Task: estimate the ωB97M-V//ωB97X-D3(BJ) result for the product complex (PC) of the gas-phase protolysis reaction Sb(N(CH3)2)3 + HCl → Sb(N(CH3)2)2Cl + HN(CH3)2 (in the singlet electronic state) (remark: not checked against measurements).
Answer: relative enthalpy at 298 K (vs. separated reactants) -114.2 kJ/mol

Task: estimate the r2SCAN-D4//ωB97X-D3(BJ) result for the reactant complex of the gas-phase oxidative addition Ru(dmbd)(CO)2 + H2S → RuH(dmbd)(SH)(CO)2 (singlet; dmbd: 2,3-dimethylbutadiene) (remark: not checked against measurements).
Answer: relative enthalpy at 298 K (vs. separated reactants) -91.3 kJ/mol

Q: What does r2SCAN-D4//ωB97X-D3(BJ) give for an intermediate of the gas-phase ligand exchange Pt(CH2CHCH2)2 + AlH3 → PtH(CH2CHCH2) + AlH2(CH2CHCH2) (singlet, with both the old and the new bonds) (remark: not checked against measurements)?
A: The relative enthalpy at 298 K (vs. separated reactants) is -142.6 kJ/mol.

Task: estimate the ωB97M-V//ωB97X-D3(BJ) result for the reactant complex of the gas-phase oxidative addition Pt(CH3)2(CO) + N2H4 → Pt(CH3)2(NH2)2(CO) (singlet) (remark: not checked against measurements).
Answer: relative enthalpy at 298 K (vs. separated reactants) -119.3 kJ/mol

Task: estimate the PW6B95-D3(BJ)//ωB97X-D3(BJ) result for an intermediate in the gas-phase ligand metathesis TaHF4 + BH3 → TaH2F3 + BH2F (singlet spin state, old bonds retained alongside the new) (remark: not checked against measurements).
Answer: relative enthalpy at 298 K (vs. separated reactants) -67.0 kJ/mol

Q: What does PBE0-D3(BJ)//ωB97X-D3(BJ) give for the gas-phase pre-insertion complex of AlH(CH3)2 and GeH2 leading to Al(GeH3)(CH3)2 (in the singlet electronic state) (remark: not checked against measurements)?
A: The relative enthalpy at 298 K (vs. separated reactants) is -133.7 kJ/mol.

Q: What does r2SCAN-D4//ωB97X-D3(BJ) give for the reactant-complex minimum on the gas-phase potential energy surface for the oxidative addition IrCl3 + CH3CH2I → Ir(C2H5)Cl3I (spin multiplicity 3) (remark: not checked against measurements; strong spin-orbit coupling is left out)?
A: The relative enthalpy at 298 K (vs. separated reactants) is -106.0 kJ/mol.

Task: estimate the ωB97M-V//ωB97X-D3(BJ) result for the reactant complex of the gas-phase protolysis SiH(N(CH3)2)(OH)2 + H2O → Si(N(CH3)2)(OH)3 + H2 (in the singlet electronic state) (remark: not checked against measurements).
Answer: relative enthalpy at 298 K (vs. separated reactants) -29.4 kJ/mol

Q: What does r2SCAN-D4//ωB97X-D3(BJ) give for the product complex of the gas-phase ligand exchange Rh(acac)(cod) + AlCl3 → Rh(cod)Cl + Al(acac)Cl2 (singlet; acac: acetylacetonate, cod: 1,5-cyclooctadiene) (remark: not checked against measurements)?
A: The relative enthalpy at 298 K (vs. separated reactants) is -189.6 kJ/mol.

Task: estimate the PW6B95-D3(BJ)//ωB97X-D3(BJ) result for the reactant complex of the gas-phase abstraction Mo((CH3)3CN)2Cl2 + CH3 → Mo(CH3C(CH2)(CH3)N)((CH3)3CN)Cl2 + CH4 (spin multiplicity 2) (remark: not checked against measurements).
Answer: relative enthalpy at 298 K (vs. separated reactants) -8.6 kJ/mol

Q: What does PW6B95-D3(BJ)//ωB97X-D3(BJ) give for the exit-channel complex of the protolysis Co(CH2CHCH2)(CO)3(g) + H2O2(g) → Co(OOH)(CO)3(g) + CH3CHCH2(g) (in the singlet electronic state) (remark: not checked against measurements)?
A: The relative enthalpy at 298 K (vs. separated reactants) is -4.4 kJ/mol.

Task: estimate the ωB97M-V//ωB97X-D3(BJ) result for an intermediate of the gas-phase oxidative addition RuCl4 + N2H4 → Ru(NH2)2Cl4 (singlet, with both the old and the new bonds) (remark: not checked against measurements; a ground state's spin is unsure; spin-contaminated).
Answer: relative enthalpy at 298 K (vs. separated reactants) -118.2 kJ/mol

Task: estimate the PBE0-D3(BJ)//ωB97X-D3(BJ) result for the reactant complex of the gas-phase ligand exchange IrCl3 + SiH2I2 → IrCl2I + SiH2ClI (triplet) (remark: not checked against measurements; strong spin-orbit coupling is left out).
Answer: relative enthalpy at 298 K (vs. separated reactants) -127.6 kJ/mol

Q: What does r2SCAN-D4//ωB97X-D3(BJ) give for the pre-reactive complex in the gas-phase reaction of RuCl4 with HN(CH3)2 forming Ru(N(CH3)2)Cl3 and HCl (in the singlet electronic state) (remark: not checked against measurements; a ground state's spin is unsure; spin-contaminated)?
A: The relative enthalpy at 298 K (vs. separated reactants) is -123.9 kJ/mol.

Task: estimate the PW6B95-D3(BJ)//ωB97X-D3(BJ) result for an intermediate of the gas-phase ligand exchange Al(C2H5)2(CH3) + Al(CH3)3 → Al(C2H5)(CH3)2 + Al(C2H5)(CH3)2 (singlet spin state, old bonds retained alongside the new) (remark: not checked against measurements).
Answer: relative enthalpy at 298 K (vs. separated reactants) -95.2 kJ/mol

Q: What does PW6B95-D3(BJ)//ωB97X-D3(BJ) give for the RuF5···SiHCl3 precursor complex on the gas-phase silylation pathway to Ru(SiCl3)F4 + HF (quartet PES) (remark: not checked against measurements)?
A: The relative enthalpy at 298 K (vs. separated reactants) is -74.4 kJ/mol.

Task: estimate the PW6B95-D3(BJ)//ωB97X-D3(BJ) result for the reactant complex of the gas-phase protolysis TaI5 + CH3CH2OH → Ta(CH3CH2O)I4 + HI (singlet) (remark: not checked against measurements).
Answer: relative enthalpy at 298 K (vs. separated reactants) -79.8 kJ/mol

Task: estimate the r2SCAN-D4//ωB97X-D3(BJ) result for the exit-channel complex of the gas-phase ZrCl4 + In(CH3)3 → Zr(CH3)Cl3 + In(CH3)2Cl ligand exchange (in the singlet electronic state) (remark: not checked against measurements).
Answer: relative enthalpy at 298 K (vs. separated reactants) -70.7 kJ/mol

Task: estimate the PW6B95-D3(BJ)//ωB97X-D3(BJ) result for the reactant complex of the gas-phase addition Mo((CH3)3CN)2Cl2 + N2H4 → Mo((CH3)3CNH)((CH3)3CN)(NH2NH)Cl2 (singlet) (remark: not checked against measurements).
Answer: relative enthalpy at 298 K (vs. separated reactants) -73.5 kJ/mol

Q: What does PBE0-D3(BJ)//ωB97X-D3(BJ) give for the pre-reaction complex of the gas-phase protonolysis MoOCl3 + CH3CH(CH3)OH → MoO(CH3CH(CH3)O)Cl2 + HCl (spin multiplicity 2) (remark: not checked against measurements)?
A: The relative enthalpy at 298 K (vs. separated reactants) is -106.3 kJ/mol.

Q: What does PBE0-D3(BJ)//ωB97X-D3(BJ) give for the exit-channel complex of the gas-phase ScBr3 + In(CH3)3 → Sc(CH3)Br2 + In(CH3)2Br ligand exchange (in the singlet electronic state) (remark: not checked against measurements)?
A: The relative enthalpy at 298 K (vs. separated reactants) is -133.8 kJ/mol.

Task: estimate the PBE0-D3(BJ)//ωB97X-D3(BJ) result for the reactant complex of the gas-phase abstraction Pt(MeCp)(CH3)3 + F → Pt(cyclo[C(CH2)CHCHCHCH])(CH3)3 + HF (doublet) (remark: not checked against measurements).
Answer: relative enthalpy at 298 K (vs. separated reactants) -181.9 kJ/mol

Q: What does PW6B95-D3(BJ)//ωB97X-D3(BJ) give for the product complex of the gas-phase abstraction RhF6 + SiCl3 → RhF5 + SiCl3F (triplet) (remark: not checked against measurements)?
A: The relative enthalpy at 298 K (vs. separated reactants) is -520.5 kJ/mol.

Task: estimate the ωB97M-V//ωB97X-D3(BJ) result for the product complex of the gas-phase ligand exchange Ru(acac)2(CO)2 + SiH(CH3)3 → RuH(acac)(CO)2 + Si(CH3)3(OC(CH3)(CHC(CH3)(O))) (singlet; acac: acetylacetonate) (remark: not checked against measurements).
Answer: relative enthalpy at 298 K (vs. separated reactants) -46.6 kJ/mol